Computed values

| Compound | Symmetry | Theory | Bulk modulus B [GPa] |
|---|---|---|---|
| In3Al3P2Sb4 | P3m1 | MACE-MPA-0 (machine-learned potential) | 53 |